1. TiPtSi [F-43m], (110) surface, 8.3 Å film: revPBE (remark: doubtful: it includes the strain energy of another functional's geometry) surface energy 1.94 J/m²
2. gamma-SnF2, (0 0 1) slab, 10.3 Å thick layer: PBEsol surface energy 0.18 J/m²
3. Mg2CdO3 [P-3m1], (10-10) surface, 10.6 Å film: r²SCAN (remark: doubtful: it includes the strain energy of another functional's geometry) surface energy 2.73 J/m²
4. ordered Sr0.5Ca0.5 [P4/mmm], (1 1 0) slab, 14.4 Å thick layer: PET-OMAD-S+D3(BJ) (machine-learned potential) surface energy 0.51 J/m²
5. Ga3As2Sb [I-4m2], (1 0 0) slab, 4.2 Å thick layer: PET-OMat-S+D3(BJ) (machine-learned potential) surface energy 0.63 J/m²
6. ordered Ga0.4Al0.6As0.8Sb0.2 [R3m], (11-20) slab, 4.1 Å thick layer: optB88-vdW (remark: doubtful: it includes the strain energy of another functional's geometry) surface energy 0.60 J/m²
7. ordered Ta0.5Nb0.5P [Imm2], (1 0 0) slab, 5.0 Å thick layer: r²SCAN (remark: doubtful: it includes the strain energy of another functional's geometry) surface energy 2.86 J/m²
8. NiZrGe2 [Pmn2_1], (1 0 0) slab, 5.9 Å thick layer: r²SCAN (remark: doubtful: it includes the strain energy of another functional's geometry) surface energy 1.29 J/m²